Simulation summary

[r2SCAN+SOC] Sn3Al2Zn3N8 in Pm, Pb replacing Sn (site 1 of 3), 1/6 substitution (remark: doubtful: it includes the strain energy of another functional's geometry): energy of substitution = 1.98 eV
[DFT (PBEsol)] MgZr2Pt, (110) film, about 12 Å thick: vacuum work function = 3.90 eV
[PET-MAD-S 1.6 (machine-learned potential)] RhIrBaP2 in I-4m2, neutral Ir-on-Rh antisite, 25-atom supercell, elemental reference states: E_form = 0.34 eV
[PBEsol+U] TmH3 in P63/mmc: density of states N(E) averaged over approximately EF ± 0.4 eV = 0.204 states/eV per atom, spin polarisation of the electronic states near the Fermi level = -81.22 %, maximum local spin moment = 1.965 μ_B
[hybrid DFT (HSE06)] Sn4Cu5Au in P1, neutral missing Sn atom (site 2 of 4), 30-atom supercell, elemental reference states (remark: doubtful: it includes the strain energy of another functional's geometry): E_form = -0.16 eV
[vdW-DF] Bi2AuTe in R-3m: density of states N(E) averaged over approximately EF ± 0.4 eV = 0.585 states/eV per atom
[DFT (PBEsol)] BaAg3In4 in P4/mmm: density of states N(E) averaged over approximately EF ± 0.4 eV = 0.431 states/eV per atom
[DFT (r2SCAN)] In4HgTe3 in P2/c, (010) surface, 8.7 Å film: surface energy = 0.30 J m⁻²